Task: estimate the DFT-PBEsol result for polar orthorhombic (Pca21) HfO2 with Gd on 12.5% of the cation sites and compensating vacancies on 3.12% of the O sites ((111) film, in-plane biaxial strain 0%, a single quasi-random Hf28Gd4O62 configuration) (remark: not checked against measurements).
Answer: direction-averaged clamped-strain static permittivity 23.8, out-of-plane static relative permittivity of the film, strain-clamped 23.1, direction-averaged optical permittivity 5.00, static dielectric tensor component ε11 at fixed strain, with 1 along the long axis a 20.7, εb at fixed strain (static) 24.4 and static dielectric tensor component ε33 at fixed strain, with 3 along the polar axis c 26.3